First-principles data

| Crystal | Symmetry | System | Functional | Remark | Result | lab value |
|---|---|---|---|---|---|---|
| indium monotelluride | - | Sb on the Te site in a sheet, sublattice concentration 1/18 | HSE06 hybrid DFT | - | ionization potential 5.59 eV | - |
| Ti2ZnSn | Pmmm | (110) surface, 11.8 Å film | DFT (PBE) | - | N(E) within ~0.2 eV of E_F 1.063 states/eV per atom | - |
| triclinic Br2 Nb1 Se2 | P-1 | 2D form, 1-layer-thick film | PET-OMat-S+D3(BJ) (machine-learned potential) | - | cleavage energy 0.30 J m⁻² | - |
| rutile molybdenum dioxide | - | neutral missing O atom, calculated in a cell of 24 atoms | LAK | - | N(E) within ~0.4 eV of E_F 0.326 states/eV per atom; spin polarization P close to the Fermi level 62.80 %; cell spin magnetic moment 9.522 Bohr magnetons; largest atomic spin magnetic moment 1.990 Bohr magnetons | - |
| ScSbSe2Te | R3m | sheet, 1 layer | PBE+D3(BJ) | - | cleavage energy 0.49 J m⁻² | - |
| orthorhombic O4 Ti1 W1 | Imm2 | (100) surface plane, film 4.0 angstroms in thickness | r2SCAN meta-GGA | - | electron affinity (EA) 3.90 eV | - |
| trigonal C1 Ge2 Si1 | P3m1 | neutral missing C atom, calculated in a cell of 36 atoms | optB88-vdW | - | N(E) within ~0.4 eV of E_F 0.159 states/eV per atom | - |
| rhombohedral Al3 As3 Ga1 Sb1 | R3m | - | PET-OMat-S (machine-learned potential) | - | atomic volume 25.2 Å3/atom | - |
| Ge2SiN4 | I-42d | B substituting for Ge, 1 in 8 | DFT (PBEsol) | - | cell spin magnetic moment 0.999 Bohr magnetons; largest atomic spin magnetic moment 0.082 Bohr magnetons | - |
| orthorhombic hafnium oxide | P21212 | (010) surface plane, film 5.1 angstroms in thickness | DFT (PBEsol) | - | ionization potential 3.98 eV | - |
| trigonal Cd2 Se1 Te2 Zn1 | P3m1 | - | r2SCAN meta-GGA | - | calculated largest energy gap near the Fermi level 0.896 eV; calculated energy gap between occupied and unoccupied states 0.896 eV | - |
| MoNbN2 | P-6m2 | neutral Nb vacancy, 36-atom cell | DFT (PBEsol) | doubtful | N(E) within ~0.4 eV of E_F 0.442 states/eV per atom | - |
| tetragonal Co3 Mo1 Rh3 Ti1 | P4mm | neutral missing Mo atom, relative to the pure elements, supercell of 32 atoms | MACE-MPA-0 (machine-learned potential) | - | energy of formation 2.71 eV | - |
| Sn3GeS4Se4 | - | sheet | HSEsol | doubtful | ionization potential 6.76 eV | - |
| rhombohedral N1 Te2 Ti1 Zr1 | R3m | 2D form, 3L | DFT-LDA | - | N(E) within ~0.2 eV of E_F 0.405 states/eV per atom | - |
| monoclinic Hf1 Si2 Ti1 | P21/m | (010) surface plane, film 7.4 angstroms in thickness | SevenNet-0 (machine-learned potential) | - | surface energy per unit area 1.89 J m⁻² | - |
| orthorhombic Ag2 S3 Ta2 Te3 | Amm2 | - | DFT (PBE) | - | N(E) within ~0.4 eV of E_F 0.186 states/eV per atom | - |
| Cu | Fm-3m | (111) surface, 16.8 Å film | r2SCAN+D3(BJ) | - | workfunction 4.77 eV | work function 4.94 eV (single crystal, (111) face, clean surface) |
| monoclinic Hf3 S1 Se5 | Cm | - | PET-OMat-S+D3(BJ) (machine-learned potential) | without LO-TO splitting | ω_max(Γ) 291 1/cm | - |
| spinel cadmium aluminate | - | - | DFT-LDA | - | atomic volume 10.2 Å3/atom | - |
| tetragonal Be1 O2 Zn1 | I-42d | - | HSE06@PBE | - | calculated band gap E_g 4.65 eV | - |
| rhombohedral C2 Si1 Ti1 | R3m | (11-20) surface plane, film 7.9 angstroms in thickness | DFT-LDA | - | electron affinity (EA) 3.60 eV | - |
| hcp lithium | P63/mmc | (0001) surface plane, film 10.0 angstroms in thickness | revPBE | doubtful: it includes the strain energy of another functional's geometry | surface energy per unit area 0.50 J m⁻² | - |
| tetragonal Pb5 S2 Se2 Te1 | I4mm | (100) surface plane, film 6.5 angstroms in thickness | DFT (PBEsol) | - | electron affinity (EA) 4.08 eV | - |
| Ge3N4 | - | (0001) film, about 8 Å thick, with As for the outermost N | r2SCAN meta-GGA | - | ionization potential 5.79 eV | - |
| Sn2GeSiO8 | C2 | neutral Li interstitial, 24-atom cell | r2SCAN meta-GGA | - | calculated largest energy gap near the Fermi level 2.331 eV; calculated energy gap between occupied and unoccupied states 0.000 eV | - |
| Mo2S3Se | Pm | neutral Mo vacancy (next to 4 S and 2 Se), 36-atom cell, from the pure elements | r2SCAN+D3(BJ) | - | energy of formation 7.01 eV | - |
| cubic Ge2 Ru1 | Fm-3m | (111) surface plane, film 10.2 angstroms in thickness | DFT (PBEsol) | - | surface energy per unit area 0.84 J m⁻² | - |
| monoclinic Al2 Co1 Ru1 | P21 | (001) surface plane, film 9.3 angstroms in thickness | DFT-LDA | - | calculated band gap E_g 0.00 eV | - |
| scheelite-type barium tungstate | I41/a | - | DFT (PBE) | - | formation energy from the elements -2.74 eV atom⁻¹ | formation enthalpy -402 kcal/mol (298 K) |
| monoclinic Al1 As5 Ga7 Sb3 | Pm | - | PET-MAD-S 1.6 (machine-learned potential) | - | B_0 59 GPa | - |
| tetragonal sodium tetraselenophosphate | P-421c | (100) surface plane, film 7.4 angstroms in thickness | DFT (PBE) | - | mean nearest-neighbor separation 2.496 Å; slab thickness between the outermost nuclei 7.702 Å; shortest interatomic contact 2.212 Å | - |